Compound, Symmetry, Theory, Minimum optical phonon frequency ω_min at the Γ point (imaginary modes negative) [cm⁻¹]
Zr5C2O3, R-3m, MACE-MPA-0 (machine-learned potential), 64.76